Cl$_{4}$KOOs in C2/m, no. 12 by r²SCAN+D3(BJ) -> density of states within about 0.2 eV of the Fermi level 0.541 states/eV per atom, spin polarisation near the Fermi level -69.18 %
Cs$_{2}$I$_{6}$LiV in P$\bar{3}$m1, no. 164, +3% uniaxial strain along [0001] by vdW-DF2 -> density of states within about 0.2 eV of the Fermi level 0.727 states/eV per atom, spin polarisation near the Fermi level 99.30 %, largest spin moment on one atom 2.190 μB, energy relative to the unstrained cell 2.843 meV/atom, uniaxial stress, positive in tension 0.692 GPa
Ba$_{4}$Se$_{3}$ in C2/m, no. 12, on the lattice of Sr4Se3 by HSE06 -> density of states within about 0.2 eV of the Fermi level 0.466 states/eV per atom
Al$_{2}$CoPt$_{2}$ in Imm2, no. 44 by mBEEF -> density of states within about 0.2 eV of the Fermi level 0.547 states/eV per atom
Au$_{6}$InSn in Cmmm, no. 65 by PBEsol -> density of states within about 0.2 eV of the Fermi level 0.362 states/eV per atom
Pd$_{2}$V in Immm, no. 71, -2% biaxial strain in the (010) plane by HSE06 -> density of states within about 0.2 eV of the Fermi level 0.583 states/eV per atom, mean Fermi velocity 5.740 10⁵ m/s, energy relative to the unstrained cell 7.920 meV/atom, mean in-plane stress, positive in tension -4.791 GPa
Fe$_{3}$GeSn$_{2}$ in P6/mmm, no. 191, spins parallel by PBEsol -> density of states within about 0.2 eV of the Fermi level 0.809 states/eV per atom, largest spin moment on one atom 1.590 μB
MoNbTe$_{4}$, freestanding sheet by rSCAN -> density of states within about 0.2 eV of the Fermi level 0.387 states/eV per atom
HfTiVSe6 in Cm, +3% uniaxial strain along [010], other dimensions held by rev-vdW-DF2 -> density of states within about 0.2 eV of the Fermi level 0.582 states/eV per atom, spin polarisation near the Fermi level 74.83 %, largest spin moment on one atom 1.181 μB, energy relative to the unstrained cell 6.244 meV/atom, uniaxial stress, positive in tension 2.927 GPa
MnPdPtZn in F$\bar{4}$3m, no. 216, at 4 GPa by PBEsol -> density of states within about 0.2 eV of the Fermi level 0.477 states/eV per atom, mean Fermi velocity 5.645 10⁵ m/s, spin polarisation near the Fermi level -29.84 %, largest spin moment on one atom 3.587 μB
HfFe2In in P4/mmm by HSE06 -> density of states within about 0.2 eV of the Fermi level 0.382 states/eV per atom, spin polarisation near the Fermi level 12.45 %, largest spin moment on one atom 2.414 μB
Ag$_{2}$Ir$_{5}$ in I4/mmm, no. 139 by r²SCAN+rVV10 -> density of states within about 0.2 eV of the Fermi level 0.736 states/eV per atom
AlCuIr$_{2}$ in P4/mmm, no. 123 by mBEEF -> density of states within about 0.2 eV of the Fermi level 0.886 states/eV per atom, mean Fermi velocity 3.234 10⁵ m/s
GaGeSb in P$\bar{3}$m1, no. 164 by HSE06 -> density of states within about 0.2 eV of the Fermi level 0.037 states/eV per atom
PtRu$_{2}$W in Amm2, no. 38, -1% biaxial strain in the (001) plane by r2SCAN -> density of states within about 0.2 eV of the Fermi level 0.692 states/eV per atom, energy relative to the unstrained cell 4.513 meV/atom, mean in-plane stress, positive in tension -5.019 GPa
LuCu4 in I4/m by BEEF-vdW -> density of states within about 0.2 eV of the Fermi level 0.358 states/eV per atom